{"formula": "m-zirconia", "case": "C interstitial, M_tot = 0 μ_B at q = +4, M_tot = 1 μ_B at q = +3, metastable state at q = +4", "xc": "r2SCAN", "remark": "one charge is never the lowest (negative U); such energies were too low in their lab check", "vertical emission energy for recombination of a conduction band electron with the defect in charge state +4 [eV]": 0.51}
{"formula": "monoclinic HfO2", "sg": "P21/c", "case": "Ti on Hf's site next to interstitial Li, net spin 1 μB at charge +2 and 0 μB at charge +1", "xc": "HSE06", "remark": "the same atoms are lower as another defect; such energies were too low in their lab check", "vertical emission energy for recombination of a conduction band electron with the defect in charge state +2 [eV]": 4.20}
{"formula": "α-Al2O3", "sg": "R-3c", "case": "interstitial Fe, net spin 3 μB at charge +1 and 2 μB at charge 0", "xc": "HSE06", "remark": "such energies were too low in their lab check", "vertical emission energy for recombination of a conduction band electron with the defect in charge state +1 [eV]": 0.16, "Franck-Condon photoionization energy for electron release from charge 0 [eV]": 2.63, "vertical emission energy for radiative hole capture at charge state 0 [eV]": 5.49, "vertical valence-band-to-defect transition energy, initial charge +1 [eV]": 7.95}
{"formula": "monoclinic gallium oxide", "case": "defect pair of a missing O atom and a Ca substitutional on Ga, Ga site with 4 O neighbours at a mean 1.84 Å and O site with 3 Ga neighbours at a mean 1.91 Å, magnetic moment 2 μ_B at q = +3 and 1 μ_B at q = +2", "xc": "r2SCAN", "remark": "one charge would lose its carrier to a band; such energies were too low in their lab check", "vertical emission energy for recombination of a conduction band electron with the defect in charge state +3 [eV]": 2.61}
{"formula": "quartz (silica)", "sg": "P3221, no. 154", "case": "defect pair of a Cu interstitial and a C substitutional on O, M_tot = 0 μ_B at q = +3, M_tot = 1 μ_B at q = +2, metastable state at q = +2", "xc": "HISS", "remark": "the same atoms are lower as another defect; the pair isn't bound at some charges; an unsure charge correction; such values missed their lab check", "vertical emission energy for recombination of a conduction band electron with the defect in charge state +3 [eV]": 5.42, "Franck-Condon photoionization energy for electron release from charge +2 [eV]": 8.91, "vertical emission energy for radiative hole capture at charge state +2 [eV]": 0.06, "vertical valence-band-to-defect transition energy, initial charge +3 [eV]": 3.55}
{"formula": "diamond cubic silicon", "case": "defect pair of a Na interstitial and a substitutional Zn dopant, total spin moment of 1 μB in the 0 charge state and 0 μB in the -1 charge state", "xc": "HISS", "remark": "such values missed their lab check", "vertical emission energy for recombination of a conduction band electron with the defect in charge state 0 [eV]": 0.62, "Franck-Condon photoionization energy for electron release from charge -1 [eV]": 1.16, "vertical emission energy for radiative hole capture at charge state -1 [eV]": 0.25, "vertical valence-band-to-defect transition energy, initial charge 0 [eV]": 0.80}
{"formula": "4H-SiC", "sg": "P63mc", "case": "F on C's site next to a vacancy of C, on the hexagonal site of C and the quasi-cubic site of C, net spin 1 μB at charge +2 and 0 μB at charge +1, in a metastable form at charge +2", "xc": "HISS", "remark": "it has rearranged away from the named sites; such values missed their lab check", "vertical emission energy for recombination of a conduction band electron with the defect in charge state +2 [eV]": 1.98, "Franck-Condon photoionization energy for electron release from charge +1 [eV]": 3.42, "vertical emission energy for radiative hole capture at charge state +1 [eV]": 0.27, "vertical valence-band-to-defect transition energy, initial charge +2 [eV]": 1.70}
{"formula": "bixbyite indium oxide", "case": "Au substitutional on In, In site surrounded by 6 O atoms averaging 2.18 Å away, m_tot(q = +2) = 0 μB, m_tot(q = +1) = 1 μB", "xc": "HSE06", "remark": "one charge is never the lowest (negative U); the host also self-traps holes; such energies were too low in their lab check", "vertical emission energy for radiative hole capture at charge state +1 [eV]": 0.14}